DFT results

In impurity in cubic NiSi2 (space group #225) (chemical potentials bounded by the elemental phases or spontaneous vacancy formation, competing compounds not considered) was studied in RPBE on r2SCAN geometries (remark: not checked against measurements), where its equilibrium interstitial diffusion activation energy Q in the Ni-rich limit, measured from its lowest-energy site equals 5.89 eV and its equilibrium interstitial diffusion activation energy Q in the Si-rich limit, measured from its lowest-energy site equals 5.42 eV.

Within PBEsol on r2SCAN geometries, Pd impurity in orthorhombic TiSi2 (space group #63) (chemical potentials bounded by the elemental phases or spontaneous vacancy formation, competing compounds not considered) (remark: not checked against measurements) is found to have an equilibrium interstitial diffusion activation energy Q in the Ti-rich limit, measured from its lowest-energy site of 5.75 eV and an equilibrium interstitial diffusion activation energy Q in the Si-rich limit, measured from its lowest-energy site of 4.74 eV.

Mn impurity in cubic ZrC (space group #225) (chemical potentials bounded by the elemental phases or spontaneous vacancy formation, competing compounds not considered) was studied in optB86b-vdW on r2SCAN geometries (remark: not checked against measurements), where its equilibrium interstitial diffusion activation energy Q in the Zr-rich limit, measured from its lowest-energy site equals 3.59 eV and its equilibrium interstitial diffusion activation energy Q in the C-rich limit, measured from its lowest-energy site equals 4.77 eV.

Mn impurity in orthorhombic Mo2C (space group #60) (chemical potentials bounded by the elemental phases or spontaneous vacancy formation, competing compounds not considered) was studied in optB86b-vdW on r2SCAN geometries (remark: not checked against measurements; this route is in doubt), where its equilibrium interstitial diffusion activation energy Q in the Mo-rich limit, measured from its lowest-energy site equals 4.09 eV and its equilibrium interstitial diffusion activation energy Q in the C-rich limit, measured from its lowest-energy site equals 4.37 eV.

Mo impurity in orthorhombic RhSi (space group #62) (chemical potentials bounded by the elemental phases or spontaneous vacancy formation, competing compounds not considered) was studied in optB86b-vdW on r2SCAN geometries (remark: not checked against measurements), where its equilibrium interstitial diffusion activation energy Q in the Rh-rich limit, measured from its lowest-energy site equals 3.07 eV and its equilibrium interstitial diffusion activation energy Q in the Si-rich limit, measured from its lowest-energy site equals 4.63 eV.

Sn impurity in cubic TiC (space group #225) (chemical potentials bounded by the elemental phases or spontaneous vacancy formation, competing compounds not considered) was studied in r2SCAN meta-GGA (remark: not checked against measurements), where its equilibrium interstitial diffusion activation energy Q in the Ti-rich limit, measured from its lowest-energy site equals 8.93 eV and its equilibrium interstitial diffusion activation energy Q in the C-rich limit, measured from its lowest-energy site equals 9.73 eV.

Within RPBE on r2SCAN geometries, Ge impurity in cubic Ni3Si (space group #221) (chemical potentials bounded by the elemental phases or spontaneous vacancy formation, competing compounds not considered) (remark: not checked against measurements) is found to have an equilibrium interstitial diffusion activation energy Q in the Ni-rich limit, measured from its lowest-energy site of 5.01 eV and an equilibrium interstitial diffusion activation energy Q in the Si-rich limit, measured from its lowest-energy site of 3.90 eV.

Within PBEsol on r2SCAN geometries, dissolved Nb in Ti2N (space group P42/mnm) (rich limits set by the pure elements or spontaneous vacancies, ignoring other compounds) (remark: not checked against measurements) is found to have an equilibrium interstitial diffusion activation energy Q in the Ti-rich limit, measured from its lowest-energy site of 5.81 eV and an equilibrium interstitial diffusion activation energy Q in the N-rich limit, measured from its lowest-energy site of 8.02 eV.